First-principles data

hybrid DFT (HSE06) run on BiNbO4 in P-1, Au-on-Nb substitution (site 1 of 2), 1 out of 4 finished: computed gap between filled and empty levels = 1.988 eV
DFT (LDA) run on HgGeSb2 in I-42d finished: computed gap between filled and empty levels = 0.000 eV
WC run on ordered Hg0.75Zn0.25Te in Amm2, Tl-on-Hg substitution (site 1 of 2), 1 out of 12 finished: computed gap between filled and empty levels = 0.000 eV
hybrid DFT (HSE06) run on α-FeSO4, neutral O vacancy (2-fold site), supercell of 36 atoms finished: computed gap between filled and empty levels = 3.459 eV, net spin moment of the cell = 24 μB, largest spin moment on one atom = 3.597 μB
SOGGA run on Cd4Zn3S5Te2 in R3m, neutral interstitial Cu, supercell of 42 atoms finished: computed gap between filled and empty levels = 0.000 eV
DFT-PBEsol run on PbCd4S3Se2 in C2/m, As substituting for Se, 1 in 10 (remark: doubtful: the k-points may have missed a band edge, or a crossing of bands) finished: computed gap between filled and empty levels = 0.000 eV, computed widest gap near the Fermi level = 0.291 eV
HSE06+D3(BJ) run on SeS in P2_12_12_1, Cl-on-Se substitution (site 2 of 2), 1 out of 16 finished: computed gap between filled and empty levels = 1.260 eV, net spin moment of the cell = 1 μB, largest spin moment on one atom = 0.351 μB
DFT (r2SCAN) run on Ta3Al2C in P4_132, Be-on-Al substitution, 1 out of 8 finished: computed gap between filled and empty levels = 0.000 eV
hybrid DFT (HSE06) run on rhombohedral perovskite BiAlO3, vanadium-on-Al substitution, V doping level: 12.5% finished: computed gap between filled and empty levels = 2.857 eV, net spin moment of the cell = 2 μB, largest spin moment on one atom = 1.836 μB
r2SCAN+rVV10 run on AgPd2AuO4 in P2/m, neutral Ag-on-Pd antisite (6-fold site), 24-atom cell finished: computed gap between filled and empty levels = 0.000 eV
DFT (LDA) run on In3GaAs3Sb in Amm2 finished: computed gap between filled and empty levels = 0.000 eV
r2SCAN+SOC run on ordered Sn0.4375Si0.0625Ge0.5 in P1, Sb-on-Ge substitution (site 2 of 8), 1 out of 16 finished: computed gap between filled and empty levels = 0.000 eV